compound & symmetry & system & theory & theoretical E$_{g}$ [eV] \\
\hline
Ru2CoNi & R-3m & (11-20) surface, 7.8 Å film & HSE & 0.00 \\
Sr$_{2}$CoCuP$_{2}$(11$\bar{2}$0) surface & P$\bar{6}$m2 & 3.9-Å-thick slab & HSE12s & 1.60 \\
Ga$_{2}$Al$_{2}$P$_{3}$As & Cmm2 & - & GGA-PBEsol & 1.18 \\
Ba2Zn2SiSn & P-6m2 & - & r²SCAN & 0.00 \\
Mg6Ir2Ag & P-3m1 & (0001) surface, 8.5 Å film & HSE12s & 0.00 \\
Sc2CrMnCSi2 & Cm & - & PBEsol+DMFT & 0.00 \\
Ag$_{2}$SnSe$_{2}$Te(010) surface & Cmc2$_{1}$ & 3.8-Å-thick slab & DFT-LDA & 0.97 \\
Cd$_{2}$SeTe(110) surface & I$\bar{4}$2d & 8.9-Å-thick slab & HSEsol & 2.10 \\
Mg2GeSiN4 & Pmn21 & (110) surface, 8.4 Å film & OFR2 & 1.89 \\
Pb4SnSe2Te3 & Imm2 & (010) surface, 12.6 Å film & HSE12s & 1.33 \\
UPb$_{2}$TeO$_{8}$ & P2$_{1}$/c & - & HSE & 3.68 \\
Zr3Co2Ga4 & C2/m & (010) surface, 8.1 Å film & r²SCAN & 0.00 \\